Formula & System & Functional & Remark & Si-Si bond length (min) [Å] & Upper end of the Si–Si bond-length range [Å] & Si–Si bond distance to the adsorbed species [Å] \\
\hline
H/Si(100)-(2×1) (1 ML, one H per dimer atom) & surface Si atom (bonded to 3 Si, and to Si of the adsorbate; 1.1 Å below the adsorbate-free surface's top heavy atom) beside reacted SiCl2 (inserted into a surface Si-Si bond), 0.85 nm⁻² coverage & r2SCAN+rVV10 & other products may be lower & 2.33 & 2.38 & 2.36 \\